Simulation summary

formula & system & theory & remark & result \\
\hline
self-trapped holes (a peroxide at charge +2) in amorphous In-Zn oxide (In:Zn = 5:1) & mean value for sites at the upper edge of the valence band & HSE06 (relaxed in HSE06) & a learned potential made the glass; not checked against measurements, and a related check on crystals missed & (2+/0) defect level below the bottom of the conduction band 0.95 eV; (2+/1+) defect level below the bottom of the conduction band 0.51 eV; (1+/0) defect level below the bottom of the conduction band 1.40 eV; (2+/0) defect level above the top of the valence band 1.03 eV; (2+/1+) defect level above the top of the valence band 1.48 eV; (1+/0) defect level above the top of the valence band 0.58 eV \\
an intermediate of the gas-phase ligand exchange Si(OCH3)4 + SiH3N(CH3)2 → Si(N(CH3)2)(OCH3)3 + SiH3OCH3 & singlet, with both the old and the new bonds & r2SCAN-D4//ωB97X-D3(BJ) & not checked against measurements & enthalpy at 298 K with respect to the infinitely separated reactants 29.7 kJ/mol \\
gaseous ZnH(NHtBu) & name: (tert-butylamido)hydridozinc & G0W0@ωB97X-D3(BJ)//ωB97X-D3(BJ) & not checked against measurements & E$_{B}$ of occupied level 2 (numbered from the HOMO, degenerate levels grouped) 10.9 eV; E$_{B}$ of occupied level 3 (numbered from the HOMO, degenerate levels grouped) 11.9 eV; E$_{B}$ of occupied level 4 (numbered from the HOMO, degenerate levels grouped) 12.3 eV; E$_{B}$ of occupied level 5 (numbered from the HOMO, degenerate levels grouped) 13.0 eV; E$_{B}$ of occupied level 6 (numbered from the HOMO, degenerate levels grouped) 13.1 eV; E$_{B}$ of occupied level 7 (numbered from the HOMO, degenerate levels grouped) 13.8 eV \\
gaseous Al(tBu)Cl2 & name: (tert-butyl)dichloroaluminium & G0W0@ωB97X-D3(BJ)//ωB97X-D3(BJ) & - & E$_{B}$ of occupied level 1 (numbered from the HOMO, degenerate levels grouped) 9.9 eV \\
self-trapped holes (a peroxide at charge +2) in amorphous Ga-Zn oxide (Ga:Zn = 1:2) & within a few Å of an O site at the valence band maximum, originally coordinated to four Zn atoms at 1.94, 1.95, 1.99 and 2.04 Å & HISS & a learned potential made the glass; not checked against measurements, and a related check on crystals missed; a single hole may be bound too weakly; one site in one model & (2+/1+) defect level below the bottom of the conduction band 2.49 eV; (1+/0) defect level below the bottom of the conduction band 3.19 eV; (2+/1+) defect level above the top of the valence band 1.17 eV; (1+/0) defect level above the top of the valence band 0.47 eV \\
first transition state in the aqueous cleavage of the Al-N bond of Al(OH)2(H2O)-NHAl(OH)2(H2O) (a cluster model of AlN) by oxalic acid & 3 further explicit waters, etchant at 1 mol/L, a path on which the metal first binds the new group; at this point: Al-O forms & B3LYP-D4/C-PCM & - & Al–N(leaving group) distance 1.910 angstrom; imag. freq. (abs. value) 92 cm⁻¹; aluminum–oxygen separation along the forming bond 2.363 angstrom; attack angle relative to the bond to the leaving group 80 deg \\
Ga1 N1 & Ga-site Ca neighboring Ga-site Mg, charge state 0, total spin 1, approximate point group C1 & PBEsol on HSE06 geometries & - & integrated spin density summed over all Ca sites 0.06 electrons; integrated spin density summed over all Ga sites 0.00 electrons; integrated spin density summed over all Mg sites 0.00 electrons; integrated spin density summed over all N sites 1.93 electrons \\
amorphous In-Ga-Zn oxide (In:Ga:Zn = 3:2:1) & O atom (bonded to 2 Ga and 1 Zn; 3.36 Å from the defect) at interstitial H (charge +1; as a hydroxyl; nearest metals Zn at 2.4 Å, Ga at 2.5 Å, Zn at 2.5 Å, In at 2.9 Å and In at 3.1 Å) & LAK on r2SCAN geometries & such values missed their lab check; a learned potential made the glass & ¹⁷O quadrupole coupling constant (C_Q) 4.92 MHz \\